First-principles data

crystal	symmetry	functional	remark	formation energy per atom [eV per atom]
Au3Mo	Pmmn	PBEsol	-	0.30
Pt2S3Te	P-1	rMS-RPBEl	doubtful: it includes the strain energy of another functional's geometry	-0.25
Pb2Hg2S3Te	Amm2	SG4	-	-0.16
Cr3Ge2V3	R32	revTPSS	doubtful: it includes the strain energy of another functional's geometry	-0.36